Computed values

compound & system & method & remark & result \\
\hline
a Ga vacancy near the interface of Si3N4 on the polar faces of Al0.25Ga0.75N & 5.8 Å into the Al0.25Ga0.75N from interface 1, the metal face, (0001), of Al0.25Ga0.75N against Si3N4, at a site bonded to 4 N & HSE06 & one site in one model; the defect moves or rebonds away from this site; this method missed its lab check & +4/+3 trap level above the Al₀.₂₅Ga₀.₇₅N valence band edge 0.01 eV; CTL (+4/+3) depth below the Al₀.₂₅Ga₀.₇₅N CBM 3.71 eV; +4/+3 CTL referenced to the VBM of amorphous Si₃N₄ -0.81 eV; E_C − E_t (+4/+3, a-Si₃N₄) 5.26 eV; +3/0 trap level above the Al₀.₂₅Ga₀.₇₅N valence band edge 1.04 eV; CTL (+3/0) depth below the Al₀.₂₅Ga₀.₇₅N CBM 2.68 eV \\
V_Ga near the interface of SiO₂ on the polar faces of Al₀.₂₅Ga₀.₇₅N & 1.2 Å into Al₀.₂₅Ga₀.₇₅N from interface 2, N-polarity (0001̄) face of Al₀.₂₅Ga₀.₇₅N touching SiO₂, 4 bonds to N & TASK & one site in one model; a metastable level in HSE06; the defect moves or rebonds away from this site; the same calculation in HSE06 missed its lab check & -1/-2 trap level above the Al₀.₂₅Ga₀.₇₅N valence band edge 1.43 eV \\
O vacancy with 2 N in place of 2 O beside it near the interface of Al2O3 on Al0.25Ga0.75N(0001) & interface 1, Al₀.₂₅Ga₀.₇₅N (0001) (Ga face)/amorphous Al₂O₃, d = 0.8 Å into the Al₂O₃ & TASK & one site in one model; the glass itself may hold the carrier; the same calculation in HSE06 missed its lab check & +1/0 trap level above the Al₀.₂₅Ga₀.₇₅N valence band edge 0.75 eV \\